Computed values

With r²SCAN, we obtain for trigonal Ag-Cu-Al compound AgCuAl in P3m1 a resistivity times mean free path, ρλ (mean over directions) of 9.063 10⁻¹⁶ Ω m², a resistivity times mean free path, ρλ (in the basal plane) of 8.997 10⁻¹⁶ Ω m², a resistivity times mean free path, ρλ (along c) of 9.198 10⁻¹⁶ Ω m², a Poisson's ratio (Hill average) of 0.352, a longitudinal speed of sound in a polycrystal of 4.745 km/s and a transverse speed of sound in a polycrystal of 2.268 km/s. Calculations on cubic Na (elemental sodium) in Im-3m with GGA-PBEsol yield an elastic constant C44 of 6.22 GPa and a Poisson's ratio (Hill average) of 0.342. Measurements on it find a C44 of 4.19 GPa (single crystal, 299 K, low reliability) and a Poisson's ratio of 0.34 (bcc, 298 K, annealed).